{"formula": "amorphous Ga-Zn mixed oxide with a molar Ga-to-Zn ratio of 1:5", "case": "O atom (neighbours Zn at 1.95 Å (which has 4 O), Zn at 1.97 Å (4 O), Zn at 1.99 Å (4 O), Zn at 2.01 Å (4 O); 2.16 Å from the defect) at an O vacancy (charge +2; the missing O was bonded to 4 Zn; nearest metals Zn at 2.1 Å, Zn at 2.4 Å, Zn at 2.5 Å, Zn at 2.5 Å and Zn at 3.0 Å)", "xc": "r²SCAN", "remark": "not checked against measurements; a learned potential made the glass; without the cell's charged background, about 0.2 eV higher per unit of positive charge; with the core hole its sign may differ", "ΔEB(O 1s, initial state) with respect to the pristine-film O average [eV]": 0.35, "initial-state oxygen 1s core-electron binding energy minus that of the same atom without the defect [eV]": 0.74}
{"formula": "(0001) face of ruthenium with 25% of its hcp hollows filled by oxygen in a 2×2 superstructure", "case": "surface O atom (bonded to 3 Ru, and to Hf of the adsorbate; 0.1 Å above the adsorbate-free surface's top heavy atom) beside intact adsorbed Hf(OtBu)4, coverage 0.57 per nm²", "xc": "PBEsol ΔSCF on r²SCAN+rVV10 geometries", "remark": "its lab check passed, but had no case like this; a bond of the surface opens", "O 1s BE (vs. EF, one-point calibration to experiment) [eV]": 530.86}
{"formula": "V_O with 2 N substituting for 2 adjacent O, near the amorphous HfO2/amorphous In2O3 interface", "case": "1.0 Å into the amorphous HfO2 from interface 1", "xc": "HISS", "remark": "one site in one model; shallow levels aren't counted; involves a charge at which two N have bonded as N2 or its anion; the defect moves or rebonds away from this site; its depth differs with its charge", "q(EF = E_VBM), a-In2O3 [e]": 6, "stable defect charge for the Fermi level at the bottom of the conduction band of amorphous In2O3 [e]": 5}
{"formula": "GaN(0001) with 75 % F coverage relative to top-layer Ga", "case": "ligand transfer F* + SiHCl(CH3)2 → Cl* + SiHF(CH3)2, which hands Cl to a top Ga atom (originally bonded to 3 N and 3 F), 1.40 nm² cell", "xc": "r²SCAN+rVV10", "remark": "not checked against measurements; other bonds change too; the polar slab has an unscreened field", "E(separated products) − E(most strongly bound state found) [eV]": 1.43}
{"formula": "amorphous In-Ga mixed oxide with a molar In-to-Ga ratio of 2:1", "case": "In atom (bonded to 6 O; 3.43 Å from the defect) at interstitial H (charge -1; as a hydroxyl; nearest metals In at 2.6 Å, In at 2.6 Å, In at 2.8 Å, In at 2.9 Å and In at 3.3 Å)", "xc": "LAK on r²SCAN geometries", "remark": "such values missed their lab check, which had only other elements; a learned potential made the glass; metals trap two of the electrons, and in HSE06 such forms are almost never as stable as charge +1", "¹¹⁵In nuclear quadrupole coupling constant (C_Q) [MHz]": 280}
{"formula": "trigonal Ni2Al3", "sg": "#164", "case": "scandium dopant on a nickel site", "xc": "PBEsol on r²SCAN geometries", "remark": "not checked against measurements; may not be converged with the cell's size", "dissolution energy of Sc with elemental bulk Sc and Ni as reference states [eV]": 3.31}
{"formula": "HfO2(-111) (monoclinic, clean surface)", "case": "surface Hf atom (bonded to 6 O, and to Br of the adsorbate; 1.3 Å below the adsorbate-free surface's top heavy atom; one of 2 alike) beside reacted Br2 (split into Br (on Hf) and Br (on O)), coverage 0.76 per nm²", "xc": "HSE06 ΔSCF on r²SCAN+rVV10 geometries", "remark": "its lab check passed, but had no case like this; other products may be lower; less sure for a transition metal in a compound", "hafnium 4f7/2 core-electron binding energy shift (ΔCEBE) from the same level in the substrate [eV]": 0.11}
{"formula": "diamond (C)", "case": "defect pair of magnesium on a lattice site and boron on a lattice site, charge -1, atom: C with 1 B at 1.52 Å, 3 C at 1.54 to 1.57 Å and 1 Mg at 2.40 Å, 1.5 Å from the defect", "xc": "PBEsol ΔSCF on r²SCAN geometries", "remark": "such values missed their lab check; one k-point can split like atoms by about 0.3 eV", "C 1s core-level shift relative to the perfect crystal [eV]": -0.98}
{"formula": "cubic TiN", "sg": "#225", "case": "nickel on a titanium site at a coherent twin boundary on (111) passing through the cation plane", "xc": "RPBE on r²SCAN geometries", "remark": "not checked against measurements", "segregation energy at the site closest to the fault plane (negative = bound) [eV]": -0.168, "segregation energy on the site near the fault that is lowest in r2SCAN but not in this method, negative if bound [eV]": -0.003}
{"formula": "α-quartz SiO2", "sg": "#154", "case": "defect pair of lithium at an interstitial site and a nitrogen dopant on an oxygen site, net spin 1 μB at charge -1 and 0 μB at charge -2, in a metastable form at charge -1", "xc": "HSE", "remark": "one charge is never the lowest (negative U); the pair isn't bound at some charges; such values missed their lab check", "ΔE_rel at q = -1, initial geometry q = -2 [eV]": 2.29}
{"formula": "MgZnO2 (Pmc21) with Si on 3.12% of the Zn sites (6.6×10²⁰ cm⁻³)", "case": "ordered alloy, periodic array of neutral dopants, at the undoped r2SCAN lattice, no spin-orbit coupling", "xc": "r²SCAN", "remark": "not checked against measurements", "Fermi energy above the conduction band edge for jellium doping of the pure host to the same electron density [eV]": 1.101}
{"formula": "Cu(cyclo[CH2CH2CHCHCH2CHCHCH]) adsorbed on Al/Cu-terminated η2-CuAl(001) (axes b < c < a)", "xc": "optB88-vdW//rev-vdW-DF2", "remark": "the same calculation in rev-vdW-DF2 missed its lab check", "formation energy referenced to solid Cu and gas-phase CH4 and H2 [eV]": 7.73}